crystal  symmetry  system  method  N(E) within ~0.4 eV of EF [states/eV per atom]
CaF2-type platinum dialuminide  -  Ag substituting for Al, substituted fraction x = 1/16  rev-vdW-DF2  0.394
intermetallic W7Mo  R-3m  neutral W-site vacancy (site 1 of 3), 32-site supercell  DFT-r2SCAN  0.450